* free-standing HfO₂ slab (parent phase: monoclinic P21/c, orientation: (1̄11), cation layers: 6), H₂O-covered faces (2 per face), doped with 2 Gd on Hf sites and 1 O vacancy per 44 Å² cell, dopants in the topmost cation layer: LDA on r2SCAN+rVV10 geometries (remark: not checked against measurements) solution energy with chemical potentials set by bixbyite-type Gd₂O₃ and m-HfO₂ -0.255 eV per Gd